Calculated properties

When As_Ge (site 1 of 2) in tetragonal ordered La4Ge2.5Sn0.5 (space group No. 82) (1 out of 10) is calculated with DFT-HSE06, the D(E) averaged from about 0.4 eV below to about 0.4 eV above E_F is 0.461 states/eV per atom.
We ran DFT-r2SCAN on Pd_Ge in A15 V3Ge (1 out of 8) and found that its D(E) averaged from about 0.4 eV below to about 0.4 eV above E_F is 1.085 states/eV per atom.
When V3Co (space group Pm-3n) is calculated with BEEF-vdW, the D(E) averaged from about 0.4 eV below to about 0.4 eV above E_F is 1.121 states/eV per atom.
We ran optB88-vdW on a vanadium-for-tantalum substitution (17-fold site) in hexagonal Ta5Si3N (space group No. 193) (10% V doping) and found that its D(E) averaged from about 0.4 eV below to about 0.4 eV above E_F is 0.425 states/eV per atom.
We ran SOGGA on neutral V_Al in tetragonal Ta3Ru2Al (space group No. 123) (24-atom simulation cell) and found that its D(E) averaged from about 0.4 eV below to about 0.4 eV above E_F is 0.716 states/eV per atom.
We ran r2SCAN-L on neutral V_Ti (site 2 of 3) in tetragonal HfNbTi3C5 (space group No. 107) (50-atom simulation cell) and found that its D(E) averaged from about 0.4 eV below to about 0.4 eV above E_F is 0.245 states/eV per atom.
We ran r2SCAN+D3(BJ) on Cl_S (site 1 of 4) in monoclinic W3SnS4Se4 (space group No. 6) (1 out of 8) and found that its D(E) averaged from about 0.4 eV below to about 0.4 eV above E_F is 0.240 states/eV per atom.
When AlB2-type TiB2 (space group P6/mmm) is calculated with MS2, the D(E) averaged from about 0.4 eV below to about 0.4 eV above E_F is 0.141 states/eV per atom.
When tetragonal Nb4CrFeB4 (space group No. 83) is calculated with DFT-r2SCAN, the D(E) averaged from about 0.4 eV below to about 0.4 eV above E_F is 0.327 states/eV per atom, the spin polarization around the Fermi energy is 2.12 %, the Hill shear modulus is 185.4 GPa, the VRH-averaged elastic modulus E is 448.5 GPa, the largest normal-mode wavenumber at the simulation cell's Brillouin-zone center is 711.5 cm-1 and the largest local spin magnetic moment μ_spin is 2.353 Bohr magnetons.
We ran DFT-HSE06 on Ge_Pt in cubic CoPt3 (space group No. 221) (1 out of 24) and found that its D(E) averaged from about 0.4 eV below to about 0.4 eV above E_F is 0.491 states/eV per atom, its spin polarization around the Fermi energy is -1.48 %, its total magnetization of the cell is 24.25 Bohr magnetons and its largest local spin magnetic moment μ_spin is 2.531 Bohr magnetons.
When Rh2Co12NiPt (space group I4/mmm) is calculated with N12, the D(E) averaged from about 0.4 eV below to about 0.4 eV above E_F is 1.338 states/eV per atom, the spin polarization around the Fermi energy is -43.68 % and the largest local spin magnetic moment μ_spin is 1.592 Bohr magnetons.
We ran AM05 on hexagonal La2Ni2GeAs (space group No. 187) and found that its D(E) averaged from about 0.4 eV below to about 0.4 eV above E_F is 0.756 states/eV per atom.